Calculated properties

We ran MACE-MPA-0 (machine-learned potential) on ordered ScTa0.5Nb0.5O4 [P2, no. 3] (-2.4% [100] uniaxial strain) and found that its strain energy is 3.253 meV per atom and its uniaxial stress σ (positive in tension) is -3.554 GPa.
When a sheet of SnPt2Se6 (+0.5% biaxial strain in its plane) is calculated with PET-MAD-S 1.6 (machine-learned potential), the strain energy is 0.559 meV per atom and the average in-plane stress (tensile positive) is 0.434 N/m.
We ran rigid-ion Morse (force field) on GeSiO4 [Cmmm] (-1.2% uniaxial strain along [100]) and found that its strain energy is 1.426 meV per atom and its uniaxial stress σ (positive in tension) is -4.364 GPa.
We ran bond-order (force field) on wurtzite cadmium(II) selenide (+1% [0001] uniaxial strain) and found that its strain energy is 0.580 meV per atom and its uniaxial stress σ (positive in tension) is 0.679 GPa.
When MnZrO3 [R3c, no. 161] (-1% biaxial strain parallel to (0001)) is calculated with MACE-MPA-0 (machine-learned potential), the strain energy is 2.311 meV per atom and the direction-averaged in-plane stress σ_ip (positive for tension) is -2.837 GPa.
When TiMoSe2S2 [P-6m2, no. 187] (-1% biaxial strain parallel to (0001)) is calculated with GFN1-xTB (tight binding) (remark: doubtful: it relaxed to a cell whose proportions differ from the given one's by over 8%), the strain energy is 1.634 meV per atom and the direction-averaged in-plane stress σ_ip (positive for tension) is -1.526 GPa.
When Fe3Co5 [Pmm2, no. 25] (-0.75% [001] uniaxial strain) is calculated with EAM (force field), the strain energy is 0.344 meV per atom and the uniaxial stress σ (positive in tension) is -1.227 GPa.
When Ta2Se8I [I422] (+0.8% biaxial strain in the (001) plane) is calculated with DFT-PBEsol, the strain energy is 0.592 meV per atom and the direction-averaged in-plane stress σ_ip (positive for tension) is 0.434 GPa.